Calculations on Sr$_{2}$Ag$_{4}$InGa$_{3}$ (P-4m2) with DFT (r2SCAN) yield an electrons per atom (filled shells, Ag 4d) of 9.8, a band centre from the Fermi level (filled shells, Ag 4d) of -5.21 eV, an electrons per atom (filled shells, In 5s) of 1.3, a band centre from the Fermi level (filled shells, In 5s) of -5.47 eV, an electrons per atom (filled shells, In 5p) of 2.4 and a band centre from the Fermi level (filled shells, In 5p) of -2.58 eV.
Calculations on DyCo2B2 (I4/mmm) with DFT (r2SCAN) yield a bulk modulus of 157 GPa.
With DFT (r2SCAN), we obtain for HfRuGe2 (Pbam) a calculated band gap with spin-orbit coupling of 0.00 eV.
Calculations on Ta$_{5}$W$_{4}$Au (P4/mmm) with DFT (r2SCAN) yield an absorption of a small sphere in water (400 to 700 nm) of 13 μm²/μm³ and an absorption of a small sphere in water (700 to 1350 nm) of 4.2 μm²/μm³.